Formula; System; Method; Result
GaP; molybdenum atom occupying a gallium lattice site (Mo_Ga); DD-RSH-CAM; "zero phonon line (electron capture at charge +1) 1.29 eV; relaxation energy (electron capture at charge +1) 0.12 eV; mean phonon energy (electron capture at charge +1) 30 meV; lower bound on the Huang Rhys factor (electron capture at charge +1) 3.8; classical barrier to nonradiative capture (electron capture at charge +1) 2.93 eV; emission peak if radiative (electron capture at charge +1) 1.17 eV"
methanol molecule adsorbed on the clean (110) surface of NiAl; undissociated, 1.08 molecules/nm²; rev-vdW-DF2; shortest bond from adsorbate O to surface Al 2.03 Å